intermetallic TiNbCo8Cu2 [#8]
functional: SOGGA11
electronic DOS in a window of about ±0.4 eV centered on the Fermi energy: 1.494 states/eV per atom
spin polarization near E_F: -34.55 %
highest spin magnetic moment among all atomic sites: 1.211 μB

MoVS3Se, sheet
functional: r2SCAN+SOC
electronic DOS in a window of about ±0.4 eV centered on the Fermi energy: 0.529 states/eV per atom